DFT results

When Ba(PF₆)₂ in P4̄m2 is calculated with DFT-HSE06, the electronic permittivity is 1.81, the refractive index is 1.34, the birefringence is 0.004, the reflectance below the gap is 0.022 and the electronic polarisability is 11.2 Å³ per formula unit.

We ran r2SCAN+U and HSE06 on Sr₃CrTi₂O₉ in C2/m and found that its electronic permittivity is 5.49, its refractive index is 2.34, its birefringence is 0.112, its reflectance below the gap is 0.162, its electronic polarisability is 25.1 Å³ per formula unit and its highest polar longitudinal frequency is 838 cm-1.

When HgZnS₂ in Cm is calculated with DFT-HSE06, the electronic permittivity is 6.35, the refractive index is 2.52, the birefringence is 0.038, the reflectance below the gap is 0.186 and the electronic polarisability is 13.8 Å³ per formula unit.

When BaAg₂S₂ in P3̄m1 is calculated with DFT-r2SCAN, the electronic permittivity is 6.42, the ionic permittivity is 8.63, the refractive index is 2.53, the birefringence is 0.023, the reflectance below the gap is 0.188 and the electronic polarisability is 18.5 Å³ per formula unit.

When MgAu(SeO3)2 in C2/m is calculated with r2SCAN and HSE06, the electronic permittivity is 3.72, the ionic permittivity is 3.21, the refractive index is 1.93, the birefringence is 0.437, the reflectance below the gap is 0.101 and the electronic polarisability is 16.9 Å³ per formula unit.

When BaIn(BF4)F2 in P1 is calculated with DFT-r2SCAN, the electronic permittivity is 2.56, the ionic permittivity is 6.18, the refractive index is 1.60, the birefringence is 0.024, the reflectance below the gap is 0.053 and the electronic polarisability is 11.8 Å³ per formula unit.

We ran DFT-r2SCAN on Bi2WO6 in Pca21 and found that its electronic permittivity is 5.68, its ionic permittivity is 35.5, its refractive index is 2.38, its birefringence is 0.046, its reflectance below the gap is 0.167 and its electronic polarisability is 18.2 Å³ per formula unit.

When SrAgP in P63/mmc is calculated with DFT-HSE06, the electronic permittivity is 9.89, the refractive index is 3.14, the birefringence is 0.548, the reflectance below the gap is 0.268 and the electronic polarisability is 12.5 Å³ per formula unit.

We ran r2SCAN and r2SCAN+rVV10 on Bi₂Sn₂S₅ in P3̄m1 and found that its electronic permittivity is 16.6, its ionic permittivity is 200, its refractive index is 4.07, its birefringence is 0.942, its reflectance below the gap is 0.367 and its electronic polarisability is 45.6 Å³ per formula unit.

We ran DFT-r2SCAN on K₂Zn₃O₄ in C2/c and found that its electronic permittivity is 3.51, its ionic permittivity is 6.19, its refractive index is 1.87, its birefringence is 0.043, its reflectance below the gap is 0.092 and its electronic polarisability is 14.2 Å³ per formula unit.

When Cs2ThCl6 in P-3m1 is calculated with DFT-HSE06, the electronic permittivity is 2.78, the refractive index is 1.67, the birefringence is 0.021, the reflectance below the gap is 0.063 and the electronic polarisability is 26.2 Å³ per formula unit.

We ran DFT-HSE06 on BaCuP in P6̄m2 and found that its electronic permittivity is 9.69, its refractive index is 3.11, its birefringence is 0.350, its reflectance below the gap is 0.264 and its electronic polarisability is 12.4 Å³ per formula unit.

We ran DFT-r2SCAN on Zn₂TaN₃ in Cmc2₁ and found that its electronic permittivity is 6.36, its ionic permittivity is 5.78, its refractive index is 2.52, its birefringence is 0.062, its reflectance below the gap is 0.187 and its electronic polarisability is 11.6 Å³ per formula unit.

When Sm(OH)₂Cl in Pnma is calculated with DFT-r2SCAN, the electronic permittivity is 3.35, the ionic permittivity is 6.78, the refractive index is 1.83, the birefringence is 0.045, the reflectance below the gap is 0.086 and the electronic polarisability is 7.80 Å³ per formula unit.

We ran r2SCAN and HSE06 on AgRu(SO₄)₂ in C2/m and found that its electronic permittivity is 3.30, its ionic permittivity is 4.62, its refractive index is 1.82, its birefringence is 0.133, its reflectance below the gap is 0.084 and its electronic polarisability is 15.8 Å³ per formula unit.

When Ba3CoSb2O9 in P-3m1 is calculated with DFT-HSE06, the electronic permittivity is 4.23, the refractive index is 2.06, the birefringence is 0.019, the reflectance below the gap is 0.119 and the electronic polarisability is 25.5 Å³ per formula unit.

When monoclinic CaSi₂O₅ is calculated with DFT-HSE06, the electronic permittivity is 3.02, the refractive index is 1.74, the birefringence is 0.046, the reflectance below the gap is 0.073 and the electronic polarisability is 7.72 Å³ per formula unit.

We ran DFT-r2SCAN on Bi₂MgSnO₆ in R3 and found that its electronic permittivity is 5.12, its ionic permittivity is 29.3, its refractive index is 2.26, its birefringence is 0.058, its reflectance below the gap is 0.150 and its electronic polarisability is 18.4 Å³ per formula unit.

When C₁₈H₆Mg₃O₁₂ in R3̄ is calculated with DFT-HSE06, the electronic permittivity is 3.00, the refractive index is 1.73, the birefringence is 0.350, the reflectance below the gap is 0.072 and the electronic polarisability is 35.5 Å³ per formula unit.

We ran DFT-HSE06 on CsEuAsS3 in P21/c and found that its electronic permittivity is 4.60, its refractive index is 2.15, its birefringence is 0.103, its reflectance below the gap is 0.133 and its electronic polarisability is 21.7 Å³ per formula unit.

When HgSnS in P3m1 is calculated with r2SCAN and r2SCAN+rVV10, the electronic permittivity is 9.81, the ionic permittivity is 2.78, the refractive index is 3.13, the birefringence is 0.042, the reflectance below the gap is 0.266 and the electronic polarisability is 15.4 Å³ per formula unit.

When Sr(N₃)₂ in Fddd is calculated with DFT-HSE06, the electronic permittivity is 2.80, the refractive index is 1.67, the birefringence is 0.361, the reflectance below the gap is 0.064 and the electronic polarisability is 9.35 Å³ per formula unit.

We ran DFT-r2SCAN on Ca2Nb2O7 in Cmc21 and found that its electronic permittivity is 4.38, its ionic permittivity is 31.3, its refractive index is 2.09, its birefringence is 0.103, its reflectance below the gap is 0.125 and its electronic polarisability is 18.1 Å³ per formula unit. Experimentally, Ca2Nb2O7 (P21) has a refractive index of 2.16 (single crystal, middle principal value).

When AgMgF6 in P-1 is calculated with r2SCAN and HSE06, the electronic permittivity is 3.31, the ionic permittivity is 3.02, the refractive index is 1.82, the birefringence is 0.247, the reflectance below the gap is 0.084 and the electronic polarisability is 10.3 Å³ per formula unit.